First-principles data

Q: What does r2SCAN meta-GGA give for Sc5Sb4Se in Immm, #71?
A: The near-Fermi-level density of states (DOS, window half-width ≈ 0.2 eV) is 0.258 states/eV per atom.

Task: estimate the vdW-DF-cx result for HfTiVSe6 in Cm.
Answer: near-Fermi-level density of states (DOS, window half-width ≈ 0.2 eV) 0.544 states/eV per atom, spin polarization near the Fermi level 76.30 % and highest spin magnetic moment among all atomic sites 1.319 μ_B

Task: estimate the r2SCAN meta-GGA result for Ca3Ni2Sn4 in C2/m.
Answer: near-Fermi-level density of states (DOS, window half-width ≈ 0.2 eV) 0.515 states/eV per atom

Q: What does HSE06 hybrid DFT give for the (010) facet of YB2C in Pbam, #55 (film 13.6 angstroms in thickness)?
A: The near-Fermi-level density of states (DOS, window half-width ≈ 0.2 eV) is 0.162 states/eV per atom.